DD-RSH-CAM run on CN₄Si₂ [Aea2], Ir-on-C substitution (IrC) finished: distance from the Ir atom to its nearest neighbour, N (charge +2) = 1.65 Å, displacement of the Ir atom from the lattice site (charge +2) = 1.05 Å, distance from the Ir atom to its nearest neighbour, N (charge +1) = 1.68 Å, displacement of the Ir atom from the lattice site (charge +1) = 1.00 Å, distance from the Ir atom to its nearest neighbour, N (charge 0) = 1.77 Å, displacement of the Ir atom from the lattice site (charge 0) = 1.08 Å
HSE06 run on GaAl7N8 [Cm], Ir on Ga's site, an ordered alloy finished: distance from the Ir atom to its nearest neighbour, N (charge -1) = 2.09 Å, displacement of the Ir atom from the lattice site (charge -1) = 0.14 Å, distance from the Ir atom to its nearest neighbour, N (charge -2) = 2.02 Å, displacement of the Ir atom from the lattice site (charge -2) = 0.45 Å, distance from the Ir atom to its nearest neighbour, N (charge -3) = 2.03 Å, displacement of the Ir atom from the lattice site (charge -3) = 0.53 Å